Calculated properties

- dissociative ionization of gas-phase ZrCl3(OAc) by electron impact to give ZrCl2(OAc)⁺ + Cl + 2e⁻: ωB97M-V//ωB97X-D3(BJ) (remark: not checked against measurements) thermochemical threshold energy at 0 K 11.44 eV